First-principles data

| compound | symmetry | system | method | remark | result |
|---|---|---|---|---|---|
| Hf2SSe3 | - | sheet | rSCAN | - | electron affinity χ 5.03 eV |
| Ag3 Au1 | Cmmm | under uniaxial strain of +3% in the [001] direction | rSCAN | - | DOS near EF (about ±0.2 eV) 0.265 states/eV per atom |
| ZrTiSi2 | Pmn21 | -1% biaxial strain in the (001) plane | PBE | - | DOS near EF (about ±0.2 eV) 0.302 states/eV per atom; E_strain 3.399 meV atom⁻¹; average in-plane normal stress (+ tensile, − compressive) -3.217 GPa |
| Ag3 W1 | I4/mmm | - | EAM (force field) | doubtful: it relaxed to a cell whose proportions differ from the given one's by over 8% | cell volume per atom 17.2 A^3/atom |
| C1 Fe1 Nb1 | Pmma | - | PBE | - | cell volume per atom 10.8 A^3/atom |
| BiTaTe4 | P-6m2 | -2.25% uniaxial strain along [11-20] | TPSS | - | DOS near EF (about ±0.2 eV) 0.847 states/eV per atom |
| Cr2 I2 O1 Te1 | Pmm2 | - | rev-vdW-DF2 | - | cell volume per atom 25.3 A^3/atom |
| Hf2 N4 Nb1 Ti1 | Pmmm | biaxial ε∥ = +2%, (100) plane | PET-OMat-S (machine-learned potential) | - | cell volume per atom 11.3 A^3/atom |
| Al3 As1 P2 | I-4m2 | - | GFN1-xTB (tight binding) | - | K0 69 GPa |
| Ag1 In1 O6 Zr2 | I-42m | keeping the InAgTi2O6 lattice | LDA+U | - | computed VBM–CBM gap 1.37 eV |
| HfNbSe4 | - | sheet | PBEsol | - | work function φ 5.04 eV |
| Fe4InAlB4 | Cmmm | - | r²SCAN | not the ground state | a-axis length 2.938 Å; b-axis lattice constant 11.39 Å; c 5.819 Å; crystal density 6.965 g/cm3; mean distance to the closest neighbouring atom 2.021 Å |